Simulation summary

crystal & space group & system & functional & remark & result \\
\hline
LiSr2Ge3 & Pnnm & r²SCAN geometry, c < a < b setting & LAK & - & mean Fermi velocity 5.72 ×10⁵ m/s \\
bare amorphous InGaZnO4 & - & Cl atom (bonded to 2 Zn of the surface) of reacted SiMe3Cl (split into C3H9Si (on O) and Cl (on Zn)), coverage 0.86 per nm² & r2SCAN ΔSCF on r2SCAN+rVV10 geometries & its lab check passed, but had no case like this; one small patch, and a learned potential made the glass; other products may be lower & core-level Cl 2p3/2 binding energy (from the vacuum level of the adsorbate-free surface, calibrated to one measured line) 204.67 eV \\
hydrolysis of the Ge–O bond of GeF3-OSiH3 (a cluster model of SiGe oxide) in aqueous solution & - & associative pathway in pure water, 3 extra explicit H2O & PBE0-D3(BJ)/SMD//B3LYP-D4 & this method missed its lab check; the change with temperature is unreliable & log10 of the Eyring rate per bond in s⁻¹ (80 °C, in pure water) 6.0; log10 of the Eyring rate per bond in s⁻¹ (160 °C, in pure water) 7.3 \\
gas-phase dissociative electron attachment e⁻ + ZnMe(dmae) → Zn(dmae) + CH3⁻ & - & dmae: 2-dimethylaminoethoxo & PBE0-D3(BJ)//ωB97X-D3(BJ) & not checked against measurements & thermochemical threshold energy at 0 K 3.17 eV \\
free pair of neutral boron and cesium atoms & - & state: lowest found, energy reference: free atoms & scalar-relativistic ωB97M-V & not checked against measurements & interaction energy (0.2 Å apart) 5259.7 eV; interaction energy (0.25 Å apart) 3274.6 eV; interaction energy (0.3 Å apart) 2162.3 eV; interaction energy (0.35 Å apart) 1509.5 eV; interaction energy (0.4 Å apart) 1098.9 eV; interaction energy (0.5 Å apart) 619.8 eV \\
amorphous phase of In-Ga-Zn-O with 4:1:1 cation stoichiometry & - & In atom (neighbours O at 2.04, 2.12, 2.12 and 2.31 Å; H at 1.87 Å; nearest metal Zn at 3.19 Å; 1.87 Å from the defect) at an O vacancy holding one H (charge +1; as H on metal; the missing O was bonded to 3 In and 1 Zn; nearest metals In at 2.0 Å, In at 2.2 Å, Zn at 2.3 Å, In at 2.4 Å and Zn at 3.2 Å) & HSE06 on r2SCAN geometries & such values missed their lab check, which had only other elements; a learned potential made the glass & quadrupole coupling C_Q of ¹¹⁵In -151 MHz; field-gradient asymmetry η 0.62 \\
m-ZrO2(-111) hydroxylated with 4.5 bridging OH nm⁻² & - & reaction O-H* + MoO2Cl2 → O-MoO2Cl* + HCl at a full inhibitor layer of (dimethylamino)trimethylsilane (bound by SiMe3(NMe2) + H* → SiC3H9* + C2H7N; 3.0 per nm²), 1.33 nm² surface unit cell, gas-phase pressure of 10 Pa & transition-state theory on r2SCAN+rVV10 & not checked against measurements; from a constrained structure, not a true saddle; the top may be a constrained point on the way into the layer; with estimated vibrations & log10 of the net rate per site in s⁻¹, ignoring competing reactions (250 °C) -10.0; log10 of the net rate per site in s⁻¹, ignoring competing reactions (400 °C) -8.1; log10 of the net rate per site in s⁻¹, ignoring competing reactions (550 °C) -6.8 \\
amorphous phase of In-Ga-Zn-O with 5:1:3 cation stoichiometry & - & In atom (neighbours O at 2.05, 2.12 and 2.16 Å; H at 1.71 and 2.39 Å; nearest metal Zn at 2.99 Å; 1.71 Å from the defect) at an O vacancy holding two H (charge 0; as two H on metals; the missing O was bonded to 3 In and 1 Ga; nearest metals Ga at 1.9 Å, In at 2.3 Å, In at 2.3 Å, In at 2.4 Å and In at 3.5 Å) & HSE06 ΔSCF on r2SCAN geometries & not checked against measurements; a learned potential made the glass & core-level In 3d binding-energy shift (relative to its element's mean in the defect-free film) 0.27 eV \\
free pair of neutral hydrogen and oxygen atoms & - & state: lowest found, energy reference: free atoms & scalar-relativistic Hartree-Fock & not checked against measurements & interaction energy (0.05 Å apart) 1739.9 eV; interaction energy (0.07 Å apart) 1127.7 eV; interaction energy (0.1 Å apart) 692.6 eV; interaction energy (0.125 Å apart) 500.8 eV; interaction energy (0.15 Å apart) 378.1 eV; interaction energy (0.2 Å apart) 231.5 eV \\
oxidative addition reaction RhCl(CO)2 + N2H4 → Rh(NH2)2Cl(CO)2 in the gas phase & - & - & ωB97X-D3(BJ) & - & Hirshfeld charge on the Rh in the first reactant 0.27 e; N-N distance (reacting bond in the second reactant) 1.42 Å; N-N Mayer bond order (reacting bond in the second reactant) 1.08; Hirshfeld charge on the N at the reaction site in the second reactant -0.23 e \\
Cu & Fm-3m & Ru_Cu at the ESF on the (111) plane & PBEsol on r2SCAN geometries & not checked against measurements & segregation energy (on the site nearest the fault plane, negative if bound) 0.036 eV; segregation energy (on the lowest site near the fault, negative if bound) 0.014 eV \\
reaction Si(SiH3)F2-SiH3 + H2F3⁻ (Si-Si cleavage, aqueous, Si cluster model) & - & associative pathway, 3 additional explicit waters, etchant concentration 1 mol/L & LC-ωPBE-D3(BJ)/SMD//B3LYP-D4 & this method missed its lab check; no saddle was found, so a constrained structure stands in for it & Gibbs energy of the first transition state relative to the separated reactants (Si-F forms and H transfer, 25 °C) 33.5 kJ/mol; Gibbs energy of the second transition state relative to the separated reactants (Si-Si breaks, 25 °C) 86.4 kJ/mol \\